DFT (LDA) run on Ti2CO2 (space group I-4m2), at 3 GPa finished: atomic volume = 11.5 A^3/atom
HSE03 run on Al4PAs3 (space group Cm), on the lattice of Ga4PAs3 finished: calculated band-gap energy = 1.97 eV
DFT-PBE run on In2ScGa2AlN6 (space group Cm), ε_[001] = +1%, uniaxial finished: calculated band-gap energy = 1.31 eV
EAM (force field) run on Al2Co (space group P4/mmm) (remark: doubtful: the cell's symmetry or starting geometry may have kept it from a lower structure) finished: G_VRH = 30.64 GPa, Hill-averaged Young's modulus = 83.15 GPa, maximum zone-centre phonon frequency ω_max of the modelled cell = 366.6 cm-1
MACE-MPA-0 (machine-learned potential) run on MgY2O4 (space group I4/mmm) finished: lowest optical phonon frequency at Γ (imaginary shown as negative) = -102.9 cm-1
DFT-PBE run on ScPb2NbO6 (space group Amm2) finished: lattice parameter a = 8.110 angstrom, length of lattice vector b = 5.889 angstrom, c-axis length = 6.023 angstrom, mass density = 7.484 g cm⁻³, mean nearest-neighbor separation = 2.043 angstrom, min. Pb–1NN distance = 2.406 angstrom
PET-OMat-S (machine-learned potential) run on PdNi3 (space group Fm-3m), at 6 GPa finished: atomic volume = 11.7 A^3/atom
DFT-PBE run on HfTi2IrSi4 (space group Pm) (remark: doubtful: it includes the strain energy of another functional's geometry) finished: enthalpy of formation = -0.60 eV per atom
DFT-PBEsol run on Cu3Au-type VPt3, under biaxial strain of -1.5% in the (111) plane finished: DOS within ~0.2 eV of EF = 1.110 states/eV per atom, Fermi-surface average of vF = 2.585 10⁵ m/s, spin polarization around the Fermi energy = 73.09 %, maximum local spin moment = 1.344 Bohr magnetons [experimental value: unstrained VPt3 (phase not stated): ordered moment 1 μB (for V, 1.7 K, atomically ordered)]
MACE-MPA-0 (machine-learned potential) run on TiBiRu2O6 (space group R3) finished: elastic stiffness coefficient c44 = 32.14 GPa, Hill-averaged Poisson ratio = 0.443, isotropic aggregate VP = 5.260 km s⁻¹, transverse elastic wave velocity in the polycrystal = 1.688 km s⁻¹, elastic-constant Debye temperature TD = 251.0 K
PBE+D3(BJ) run on ZrF (space group R-3m) finished: mass density = 5.522 g cm⁻³, mean nearest-neighbor separation = 2.281 angstrom, lattice parameter a = 3.260 angstrom, c-axis length = 21.60 angstrom, ⟨d⟩ from the F site to its 3 NNs = 2.281 angstrom
PET-OMAD-S (machine-learned potential) run on Ga4Se3Te3 (space group C2) finished: G_VRH = 17.69 GPa, Hill-averaged Young's modulus = 43.03 GPa, Hill-averaged Poisson ratio = 0.216, isotropic aggregate VP = 3.008 km s⁻¹, transverse elastic wave velocity in the polycrystal = 1.810 km s⁻¹, elastic-constant Debye temperature TD = 197.2 K
MACE-MPA-0 (machine-learned potential) run on TiHf2NbSe8 (space group Cmm2) finished: atomic volume = 25.2 A^3/atom
LAK run on LiNbS3 (space group C2/m) finished: calculated band-gap energy = 0.83 eV
DFT-PBE run on Sc3InN4 (space group R-3m), ε_[1-100] = +1.2%, uniaxial finished: hole effective mass mh* harmonically averaged over directions = 0.404 m0, E_strained − E_unstrained = 1.667 meV per atom, uniaxial stress (tension positive) = 3.890 GPa
PBE0 run on HgZnTe2 (space group R3m), on the lattice of CdZnTe2 finished: calculated band-gap energy = 1.56 eV